Simulation summary

Formula, Theory, Remark, log10 of the doping limit per cubic centimeter
"MoS2 with Nb impurities at 10^20.3 cm⁻³, grown at 700 °C under conditions corresponding to 0.7 on a scale from anion-poor (0) to anion-rich (1)", VASP (PBEsol), "in holes, at the solubility limit", 20.64
"Cu2O doped to 10^15 cm⁻³ with nitrogen, grown at 860 °C in 10^0 bar of hydrogen with the anion chemical potential a fraction 1 of the way from the anion-poor to the anion-rich limit, and subsequently annealed at 500 °C", our DFT code (r2SCAN), "hydrogen from H2 or its compound with the anion, whichever gives it the lower chemical potential; in holes, at the solubility limit", 20.23
"Al-doped 4H-SiC (N_Al = 10^20.65 cm⁻³, T_growth = 2200 °C, anion share = 1)", our DFT code (r2SCAN), "in holes, at the solubility limit", 20.65
"GaAs doped to 10^19.3 cm⁻³ with zinc, grown at 600 °C in 10^−1 bar of hydrogen with the anion chemical potential a fraction 0.8 of the way from the anion-poor to the anion-rich limit, and subsequently annealed at 400 °C", our DFT code (r2SCAN), "in holes, at the solubility limit", 20.31
"GaSb, doped with 10^19.95 cm⁻³ Zn, grown at 700 °C with anion share 0.7 and 10^−1 bar of hydrogen, annealed at 400 °C", our DFT code (r2SCAN), "in holes, at the solubility limit", 20.81
"AlSb with Hg impurities at 10^20.1 cm⁻³, grown at 900 °C under conditions corresponding to 0.75 on a scale from anion-poor (0) to anion-rich (1)", VASP (PBEsol), "in holes, at the solubility limit", 19.95
"SnS with Li impurities at 10^19.6 cm⁻³, grown at 450 °C under conditions corresponding to 1 on a scale from anion-poor (0) to anion-rich (1)", HSE (33% exact exchange) defect energies in mass action, "in holes, at the solubility limit", 19.83
"CdTe, doped with 10^17.4 cm⁻³ As, grown at 560 °C with anion share 0.2", our DFT code (r2SCAN), "in holes, at the solubility limit", 19.26
"GaSb, doped with 10^20.45 cm⁻³ Ge, grown at 520 °C with anion share 0 and 10^−3 bar of hydrogen, annealed at 350 °C", HSE (33% exact exchange) defect energies in mass action, "in holes, at the solubility limit", 20.13
81%-Al AlGaN with Si doping of 10^19.1/cm³ at a growth temperature of 1050 °C and a relative chemical potential Δμ(N) of −0.3 eV, "Our DFT code (r2SCAN, Freysoldt)", the most electrons that any dose of the donor gives, 16.80
"WSe2 with Nb impurities at 10^19 cm⁻³, grown at 740 °C under conditions corresponding to 0.7 on a scale from anion-poor (0) to anion-rich (1)", VASP (PBEsol with hybrid band edges), "in holes, at the solubility limit", 20.51
"Ge, doped with 10^20.47 cm⁻³ Ga, grown at 900 °C", VASP (PBEsol with hybrid band edges), "in holes, at the solubility limit", 20.67
"CdTe–ZnTe alloy (50% ZnTe) doped with P to 10^16.8 cm⁻³, grown at 1000 °C, anion share 0.15 and a hydrogen partial pressure of 10^0 bar, with a post-growth anneal at 400 °C", VASP (PBEsol with hybrid band edges), "in holes, at the solubility limit", 18.99
"CdTe with P impurities at 10^19.5 cm⁻³, grown at 800 °C under conditions corresponding to 0.2 on a scale from anion-poor (0) to anion-rich (1)", our DFT code (r2SCAN), "in holes, at the solubility limit", 19.59
"GaP with 25% GaAs, doped with 10^19.3 cm⁻³ Be, grown at 1000 °C with anion share 0.5 and 10^−1 bar of hydrogen, annealed at 475 °C", HSE (33% exact exchange) defect energies in mass action, "in holes, at the solubility limit", 19.59
"WS2, doped with 10^20.45 cm⁻³ Nb, grown at 1100 °C with anion share 0.9", VASP (PBEsol with hybrid band edges), "in holes, at the solubility limit", 20.57